When AlF3 (Pm-3m) (-2% biaxial strain in the (001) plane) is calculated with WC, the theoretical smallest direct gap is 8.534 eV. Experiment gives unstrained AlF3 (R-3c) a band gap of 11.0 eV (approximate value).

When the chromium niobium nitride CrNbN2 (R-3m, #166) is calculated with SevenNet-l3i5 (machine-learned potential), the elastic constant C44 is 74.51 GPa, the Poisson's ratio (Hill average) is 0.401, the longitudinal speed of sound in a polycrystal is 6.238 km/s, the transverse speed of sound in a polycrystal is 2.533 km/s and the elastic Debye temperature is 400.6 K.

We ran LDA on the zirconium platinum silicide ZrPtSi (F-43m, #216) (remark: without LO-TO splitting) and found that its top optical phonon is 269 cm⁻¹.

When the strontium tin titanium oxide SrSnTi2O6 (P4/mmm, #123) (at 4 GPa) is calculated with PBEsol, the volume is 11.6 Å³ per atom.